First-principles data

At the PBEsol on HSE06 geometries level, interstitial H in diamond-cubic Ge [Fd-3m] (at the measured lattice, charge 0, spin 1/2, about D3d symmetry, nucleus: Ge with 4 Ge at 2.43 to 2.45 Å, 3.71 Å from the atom with the most spin, mean of 6 alike) (remark: this charge is never the stable one; probably depends on the cell's size; the isotropic part lacks core polarization) shows an isotropic ⁷³Ge hyperfine coupling a of -10.1 MHz and an axial ⁷³Ge hyperfine coupling b (A∥ = a + 2b) of 0.08 MHz.